A surface W atom (bonded to 2 O and 10 W, and to S of the adsorbate; 1.2 Å below the adsorbate-free surface's top heavy atom) beside the adsorbed product of the step H2S → SH* + H* (H2S dissociates at a bond to H) on W(110)-(2×1)-O (θ = 1/2, 3-fold hollow sites) (at a coverage of 0.88/nm²) was studied in r2SCAN on r2SCAN+rVV10 geometries (remark: the product may have lower forms), where its initial-state Bader charge of W (no core hole) equals 0.69 e and its final-state Bader charge of W, including the core-hole charge equals 0.15 e.